Calculated properties

zinc-blende BeTe / r2SCANh / atomic volume 22.5 Å³ per atom